hydroxylated (101) face of α-cristobalite (SiO₂) bearing 4.9 Q³ silanols per nm², etch step (*O)3Si(NH2) + HF(g) + H2O(g) → (*O)2SiF(NH2) + *OH + H2O(g) (HF breaking the Si-O back bond, with H2O as the proton's relay), 1.63 nm² surface cell | HSE06-D3(BJ)//r2SCAN+rVV10 with a CCSD(T) cluster correction (remark: not checked against measurements; a proton is already shared or passed in the adsorbed state; other bonds change too) | co-adsorption energy of both molecules before reaction (negative if bound): -1.41 eV